Calculated properties

r2SCAN+rVV10 predicts that pentakis(dimethylamido)tantalum adsorbed on methylated amorphous SiO2 as a model for SiOCH, with 2.8 Si–CH3 nm⁻² and 1.4 OH nm⁻² (1.45 nm² cell) (remark: one patch of a glass that a learned potential made; the slab may have a lower form) has a μ_cell(after adsorption) − μ_cell(before adsorption), positive for the positive end outward of 0.24 e Å, a ZPE correction to the adsorption energy of 0.06 eV and a harmonic-limit adsorption entropy at 250 °C, 1 bar of -226 J/(mol K).